Calculated properties

Crystal	Symmetry	Functional	Result
KLuTe2	P63/mmc	r2SCAN+rVV10 shifted to the HSE06 gap	refractive index at long wavelengths 2.49; electronic permittivity 6.20; refractive index at 589 nm 2.74; birefringence at long wavelengths 0.141; birefringence at 589 nm 0.232; onset of direct absorption at 1 per μm 3.03 eV
La-Cu-Ag compound La$_{3}$CuAg$_{2}$	Cmmm	r2SCAN meta-GGA	electrons per atom (filled shells, La 5d) 2.3; band centre from the Fermi level (filled shells, La 5d) -1.73 eV; electrons per atom (filled shells, La 4f) 0.2; band centre from the Fermi level (filled shells, La 4f) -1.41 eV; electrons per atom (filled shells, Cu 3d) 9.7; band centre from the Fermi level (filled shells, Cu 3d) -3.05 eV